{"formula": "m-hafnium dioxide", "case": "Si-Sn pair (Si_Hf–Sn_Hf), charge +1, spin 1/2, about C1 symmetry, nucleus: Hf with 7 O at 2.04 to 2.21 Å, 2.18 Å from the atom with the most spin", "xc": "HSE06", "remark": "the isotropic part lacks core polarization", "¹⁷⁷Hf Fermi contact hyperfine interaction [MHz]": -18.9, "¹⁷⁷Hf anisotropic hyperfine parameter b (A∥ = a + 2b) [MHz]": -0.98}